{"compound": "cadmium lanthanum oxide CdLa3O", "space_group": "Pm-3m, no. 221", "system": "+1% strain applied along the [110] axis", "method": "GGA-PBEsol", "remark": "without LO-TO splitting", "highest Γ-point phonon frequency [cm⁻¹]": 362}
{"compound": "TaRuNiCu intermetallic", "space_group": "Pmmm, no. 47", "method": "PET-OMat-S (machine-learned potential)", "remark": "without LO-TO splitting", "highest Γ-point phonon frequency [cm⁻¹]": 252}
{"compound": "tantalum iridium silicide TaIrSi", "space_group": "F-43m, no. 216", "system": "-4.5% strain applied along the [111] axis", "method": "r2SCAN meta-GGA", "remark": "without LO-TO splitting", "highest Γ-point phonon frequency [cm⁻¹]": 329}
{"compound": "In2Al2P3Sb", "space_group": "Pmm2, no. 25", "method": "GFN1-xTB (tight binding)", "remark": "without LO-TO splitting", "highest Γ-point phonon frequency [cm⁻¹]": 415}